{"compound": "Ba2HfTaO6", "space_group": "Fm-3m, No. 225", "method": "r²SCAN+rVV10, from the Fermi surface", "mean plasma frequency [eV]": 3.62}